## CmV(PO4)2 (No. 5)
r²SCAN+U results
hole effective mass along [010]: 17 m₀

## LaMoO4Cl (No. 12)
r²SCAN results
mh* along c: 0.73 m₀

## Sr2AgN (No. 166)
r²SCAN+rVV10 results
hole effective mass mh* in the (001) plane: 0.53 m₀
mh* along c: 1.6 m₀

## Sr2Y2Cu2O7 (No. 46)
r²SCAN results
hole effective mass along [010]: 0.38 m₀
mh* along c: 0.43 m₀

## SiO2 (No. 63)
r²SCAN results
mh* along c: 1.0 m₀
hole effective mass along [010]: 1.9 m₀

## Li5NpSe5 (No. 12)
r²SCAN results
hole effective mass along [010]: 2.6 m₀
hole effective mass along [10−1]: 6.1 m₀
hole effective mass at 24° from the c* axis: 11 m₀

## Na3SmDy2S6 (No. 12)
r²SCAN results
hole effective mass along [010]: 0.94 m₀
hole mass along the a-axis: 0.96 m₀
out-of-plane hole effective mass (⊥ ab): 1.9 m₀

## NaSnP (No. 156)
r²SCAN+rVV10 results
hole effective mass mh* in the (001) plane: 3.7 m₀
mh* along c: 0.19 m₀

## Ag3VO4 (No. 31)
r²SCAN results
mh* along c: 1.1 m₀
hole mass along the a-axis: 2.0 m₀
hole effective mass along [010]: 6.1 m₀

## Cd3ZnBr8 (No. 166)
r²SCAN+rVV10 results
hole effective mass mh* in the (001) plane: 2.4 m₀
mh* along c: 1.4 m₀

## FeAlBr6 (No. 8)
r²SCAN+U+rVV10 results
hole effective mass at 7° from the c* axis: 4.4 m₀
hole effective mass along [010]: 4.4 m₀
effective hole mass along a direction 7° from the a axis: 6.8 m₀

## BaSrMgSi2O7 (P21)
r²SCAN results
hole mass along the a-axis: 2.5 m₀
hole effective mass along [010]: 23 m₀
mh* along c: 33 m₀

## MnTiO4 (No. 66)
r²SCAN+U results
mh* along c: 1.4 m₀
hole mass along the a-axis: 1.7 m₀
hole effective mass along [010]: 19 m₀

## Rb3K3Se4S2 (No. 189)
r²SCAN+rVV10 results
hole effective mass mh* in the (001) plane: 4.4 m₀
mh* along c: 1.1 m₀

## C13H8Cu2N2O5 (No. 15)
r²SCAN+rVV10 results
effective hole mass 10° away from the [101] direction: 22 m₀

## TlYMgCl6 (P-31c)
r²SCAN+rVV10 results
hole effective mass mh* in the (001) plane: 1.2 m₀
mh* along c: 0.71 m₀

## HgCdTe2 (No. 8)
r²SCAN+rVV10 results
hole effective mass along [010]: 0.67 m₀
hole effective mass at 2 degrees from the crystallographic c direction: 0.70 m₀
mh at 2° to the (100) plane normal: 1.0 m₀

## Cs3HgCd2F9 (P-3m1)
r²SCAN results
hole effective mass mh* in the (001) plane: 1.1 m₀
mh* along c: 1.2 m₀

## Li4InBr5 (No. 156)
r²SCAN+rVV10 results
hole effective mass mh* in the (001) plane: 2.5 m₀

## AlCr2VO6 (No. 146)
r²SCAN+U results
hole effective mass mh* in the (001) plane: 8.1 m₀
mh* along c: 5.7 m₀

## PrC6N9 (No. 63)
r²SCAN results
mh* along c: 6.2 m₀
hole mass along the a-axis: 7.8 m₀

## Fr5AuPoO2 (P4/mmm)
r²SCAN+rVV10 results
hole effective mass mh* in the (001) plane: 1.5 m₀
mh* along c: 20 m₀

## C15H12N2OS (No. 2)
r²SCAN+rVV10 results
effective hole mass along a direction 17° from the a axis: 3.4 m₀
hole effective mass at 22° from the c* axis: 6.8 m₀
hole effective mass at 15° from the b axis: 9.3 m₀

## CaZnOS (No. 36)
r²SCAN results
hole mass along the a-axis: 0.29 m₀
hole effective mass along [010]: 1.5 m₀
mh* along c: 2.8 m₀